Computed values

PBEsol gives P substituting for Se in a sheet of FeSe (5.56% P) (remark: doubtful) a height between the outermost atoms of 2.789 Å, a mean distance from the doped site to its 4 nearest neighbours of 2.172 Å and a change in area per atom of -0.242 %.
PBEsol gives a Sb-on-Ge substitution in a sheet of GeS (x_Sb = 12.5%) a height between the outermost atoms of 2.547 Å, a mean distance from the doped site to its 3 nearest neighbours of 2.569 Å and a change in area per atom of 3.055 %.
PBEsol predicts that neutral antisite Mo on the S sublattice (next to 2 Mo and 1 W) in a sheet of W2MoS6 (27 atoms per supercell) has a height between the outermost atoms of 3.531 Å, a mean outward shift of the defect site's first shell of neighbours of 0.015 Å and a largest shift of a host atom of 0.116 Å.
PBEsol predicts that a Br-on-S substitution (site 1 of 2) in a sheet of Hf3S4Se2 (x_Br = 8.33%) has a height between the outermost atoms of 3.259 Å, a mean distance from the doped site to its 3 nearest neighbours of 2.803 Å and a change in area per atom of -0.017 %.
PBE predicts that the neutral O vacancy in a sheet of SnO (36 atoms per supercell) has a height between the outermost atoms of 2.513 Å, a mean outward shift of the defect site's first shell of neighbours of -0.092 Å and a largest shift of a host atom of 0.345 Å.
r2SCAN gives neutral antisite Ti on the Mg sublattice in a sheet of MgTiO3 (30 atoms per supercell) a height between the outermost atoms of 3.200 Å, a mean outward shift of the defect site's first shell of neighbours of -0.106 Å and a largest shift of a host atom of 0.146 Å.
rev-vdW-DF2 predicts that As substituting for Se (next to 3 Sb) in a sheet of GeSb2Se4 (under +2.4% of biaxial strain in its plane, 6.25% As) has a height between the outermost atoms of 10.35 Å, a mean distance from the doped site to its 3 nearest neighbours of 2.765 Å and a change in area per atom of 0.000 %.
PBE+D3(BJ) predicts that a sheet of RhAsI (space group P3m1) (3 layers) (remark: doubtful) has a height between the outermost atoms of 13.68 Å.
PBEsol gives V substituting for W in a sheet of WS2 (under +0.5% of biaxial strain in its plane, 14.3% V) a height between the outermost atoms of 3.122 Å, a mean distance from the doped site to its 6 nearest neighbours of 2.347 Å and a change in area per atom of 0.000 %.
r2SCAN+D3(BJ) gives a sheet of MgAl2H8 (space group P-3m1) (1L) a height between the outermost atoms of 6.739 Å and a lattice constant a of 5.187 Å.
PBEsol gives In substituting for Sn in a sheet of SnTiSe4 (25% In) a height between the outermost atoms of 3.208 Å, a mean distance from the doped site to its 6 nearest neighbours of 2.733 Å and a change in area per atom of -0.583 %.
rev-vdW-DF2 gives a sheet of LiOH (space group P4/nmm) (2 layers) a height between the outermost atoms of 7.980 Å and a mean spacing of the layers of 4.330 Å.
PBEsol gives neutral antisite P on the Cl sublattice in a sheet of WPCl (36 atoms per supercell) a height between the outermost atoms of 3.353 Å, a mean outward shift of the defect site's first shell of neighbours of -0.046 Å and a largest shift of a host atom of 0.047 Å.
PBEsol predicts that a (100) film of BaHCl (thickness ~9 Å, Sr replacing the outermost Ba atoms) has a height between the outermost atoms of 6.503 Å and a distance from a replaced site to the nearest atom of the rest of the film of 2.357 Å.
r2SCAN predicts that a neutral Ta vacancy in a sheet of TaS2 (36-atom cell) has a height between the outermost atoms of 3.017 Å, a mean outward shift of the defect site's first shell of neighbours of 0.032 Å and a largest shift of a host atom of 0.137 Å.
PBE gives the neutral Ti vacancy in a sheet of TiGaCl6 (32 atoms per supercell) a height between the outermost atoms of 3.378 Å, a mean outward shift of the defect site's first shell of neighbours of 0.245 Å and a largest shift of a host atom of 0.984 Å.